Computed values

Crystal & System & Method & Remark & Result \\
\hline
amorphous InGaZnO4 of low density (4.75 g/cm³) & O atom (bonded to 1 In, 1 Ga and 1 Zn; to 2 In, 1 Ga and 1 Zn without the defect; 3.29 Å from the defect) at an O vacancy (charge +2; the missing O was bonded to 2 In and 2 Zn; nearest metals Zn at 1.9 Å, Zn at 2.3 Å, In at 2.3 Å, In at 3.0 Å and Zn at 3.3 Å) & LAK on r2SCAN geometries & such values missed their lab check; a learned potential made the glass; the structure isn't a minimum in HSE06; includes a lasting rearrangement of the glass; the sign means little, as η is near 1 & ¹⁷O quadrupolar coupling constant C_Q -4.19 MHz \\
non-crystalline In-Zn oxide of metal composition In:Zn = 1:1 & O atom (bonded to 1 In and 3 Zn; 2.58 Å from the defect) at an O vacancy holding two H (charge 0; as two H on metals; the missing O was bonded to 4 In; nearest metals In at 2.1 Å, In at 2.2 Å, In at 2.2 Å, In at 2.3 Å and Zn at 3.5 Å) & HSE06 on r2SCAN geometries & such values missed their lab check; a learned potential made the glass & ¹⁷O quadrupolar coupling constant C_Q -1.20 MHz \\
amorphous InGaZnO_x (In/Ga/Zn molar ratio 3/1/2) & O atom (bonded to 3 In and 1 Zn; 2.80 Å from the defect) at an O vacancy holding one H (charge +1; as H on metal; the missing O was bonded to 1 In and 3 Zn; nearest metals Zn at 2.0 Å, In at 2.1 Å, Zn at 2.4 Å, Zn at 2.5 Å and Zn at 3.4 Å) & r²SCAN & such values missed their lab check; a learned potential made the glass & ¹⁷O quadrupolar coupling constant C_Q -2.95 MHz; quadrupolar asymmetry parameter η$_{Q}$ 0.69 \\
non-crystalline In-Zn oxide of metal composition In:Zn = 5:1 & O atom (bonded to 3 In at 2.03 to 2.14 Å), pristine structure from quench run 2 & r2SCAN with semicore states & such values missed their lab check; a learned potential made the glass & ¹⁷O quadrupolar coupling constant C_Q 5.22 MHz \\
amorphous InGaZnO_x (In/Ga/Zn molar ratio 2/2/1) & O atom (bonded to 1 In and 2 Ga; 3.34 Å from the defect) at interstitial H (charge -1; as H on metal; nearest metals Ga at 1.5 Å, Ga at 2.5 Å, In at 2.6 Å, In at 3.0 Å and In at 3.1 Å) & r²SCAN & such values missed their lab check; a learned potential made the glass; usually not the lowest form at this charge; includes a lasting rearrangement of the glass & ¹⁷O quadrupolar coupling constant C_Q 2.63 MHz; quadrupolar asymmetry parameter η$_{Q}$ 0.82 \\
amorphous In-Ga oxide (In:Ga = 3:1) & O atom (neighbours Ga at 1.84 Å (which has 4 O), In at 2.11 Å (5 O), In at 2.21 Å (6 O); 2.57 Å from the defect) at an O vacancy (charge 0; the missing O was bonded to 2 In and 2 Ga; nearest metals Ga at 1.8 Å, In at 1.9 Å, Ga at 2.2 Å, In at 2.7 Å and Ga at 3.3 Å) & LAK on r2SCAN geometries & such values missed their lab check; a learned potential made the glass; it may ionize in a larger cell & ¹⁷O quadrupolar coupling constant C_Q 4.94 MHz; quadrupolar asymmetry parameter η$_{Q}$ 0.15 \\
non-crystalline In-Ga oxide of metal composition In:Ga = 1:2 & O atom (bonded to 3 Ga; 3.79 Å from the defect) at an O vacancy (charge +2; the missing O was bonded to 4 Ga; nearest metals Ga at 2.1 Å, Ga at 2.1 Å, Ga at 2.1 Å, Ga at 2.2 Å and Ga at 3.3 Å) & HSE06 on r2SCAN geometries & such values missed their lab check; a learned potential made the glass & ¹⁷O quadrupolar coupling constant C_Q 6.17 MHz \\
amorphous InGaZnO_x (In/Ga/Zn molar ratio 10/1/1) & O atom (bonded to 4 In; 2.88 Å from the defect) at interstitial H (charge +1; as a hydroxyl; nearest metals In at 2.6 Å, In at 2.7 Å, In at 2.8 Å, Ga at 3.0 Å and In at 3.2 Å) & LAK on r2SCAN geometries & such values missed their lab check; a learned potential made the glass & ¹⁷O quadrupolar coupling constant C_Q 3.09 MHz \\
Ga$_{2}$O$_{3}$ with an amorphous structure & O atom (bonded to 4 Ga; 3.06 Å from the defect) at an O vacancy (charge 0; the missing O was bonded to 3 Ga; nearest metals Ga at 1.5 Å, Ga at 1.6 Å, Ga at 2.5 Å, Ga at 3.3 Å and Ga at 3.3 Å) & r²SCAN & such values missed their lab check; a learned potential made the glass & ¹⁷O quadrupolar coupling constant C_Q -2.90 MHz; quadrupolar asymmetry parameter η$_{Q}$ 0.53 \\
amorphous Ga-Zn oxide (Ga:Zn = 1:1) & O atom (bonded to 1 Ga and 2 Zn at 1.81 to 1.93 Å), defect-free, quenched sample 1 & r2SCAN with semicore states & such values missed their lab check; a learned potential made the glass & ¹⁷O quadrupolar coupling constant C_Q 4.80 MHz \\
amorphous InGaZnO_x (In/Ga/Zn molar ratio 5/1/3) & O atom (bonded to 3 In and 1 Zn; to 3 In without the defect; 3.58 Å from the defect) at interstitial H (charge -1; as H on metal; nearest metals Zn at 1.7 Å, In at 1.9 Å, In at 2.9 Å, Zn at 3.1 Å and In at 3.5 Å) & LAK on r2SCAN geometries & such values missed their lab check; a learned potential made the glass; usually not the lowest form at this charge; includes a lasting rearrangement of the glass & ¹⁷O quadrupolar coupling constant C_Q 3.26 MHz \\
In$_{2}$O$_{3}$ with an amorphous structure & O atom (bonded to 4 In at 2.08 to 2.25 Å), pristine structure from quench run 4 & LAK on r2SCAN geometries & such values missed their lab check; a learned potential made the glass & ¹⁷O quadrupolar coupling constant C_Q -2.33 MHz \\
amorphous InGaZnO_x (In/Ga/Zn molar ratio 4/2/3) & O atom (bonded to 1 In, 1 Ga and 1 Zn at 1.83 to 2.10 Å) (the lower in coupling of 2 such), pristine structure from quench run 6 & HSE06 on r2SCAN geometries & such values missed their lab check; a learned potential made the glass & ¹⁷O quadrupolar coupling constant C_Q 4.50 MHz \\
amorphous In-Ga-Zn oxide (In:Ga:Zn = 3:1:1) & O atom (neighbours Ga at 1.90 Å (which has 4 O), Zn at 1.96 Å (3 O), Zn at 2.11 Å (5 O), In at 2.14 Å (5 O); 2.59 Å from the defect) at an O vacancy holding one H (charge +1; as H on metal; the missing O was bonded to 2 In and 2 Zn; nearest metals Zn at 2.0 Å, In at 2.1 Å, In at 2.4 Å, Zn at 2.6 Å and Zn at 3.1 Å) & LAK on r2SCAN geometries & such values missed their lab check; a learned potential made the glass & ¹⁷O quadrupolar coupling constant C_Q 2.58 MHz; quadrupolar asymmetry parameter η$_{Q}$ 0.23 \\
amorphous In-Ga-Zn oxide (In:Ga:Zn = 1:1:2) & O atom (bonded to 1 In, 1 Ga and 1 Zn at 1.83 to 2.03 Å), defect-free, quenched sample 6 & HSE06 on r2SCAN geometries & such values missed their lab check; a learned potential made the glass & ¹⁷O quadrupolar coupling constant C_Q 5.43 MHz \\